Simulation summary

Within r2SCAN, monoclinic ordered CaSe<sub>0.2</sub>S<sub>0.8</sub> in C2/m (absolute temperature 600 K) is found to have a phonon thermal conductivity (κ<sub>ph</sub>) of 4.7 W m-1 K-1, a phonon thermal conductivity of the isotopically pure crystal of 4.8 W m-1 K-1, a lattice thermal conductivity κ<sub>L</sub> for 100 nm grains of 3.5 W m-1 K-1, a lattice contribution to the thermal diffusivity of 2.7 mm²/s, a C<sub>V</sub>/V of 1.72 MJ/(m³ K) and a C<sub>v</sub>-weighted anharmonic phonon linewidth as % of frequency of 2.1.
Within r2SCAN+U, CoFeTa4O12 in Cmmm (at 600 K) is found to have a phonon thermal conductivity (κ<sub>ph</sub>) of 3.3 W m-1 K-1, a phonon thermal conductivity of the isotopically pure crystal of 3.3 W m-1 K-1, a lattice thermal conductivity κ<sub>L</sub> for 100 nm grains of 2.8 W m-1 K-1, a lattice contribution to the thermal diffusivity of 0.98 mm²/s, a C<sub>V</sub>/V of 3.31 MJ/(m³ K) and a C<sub>v</sub>-weighted anharmonic phonon linewidth as % of frequency of 7.4.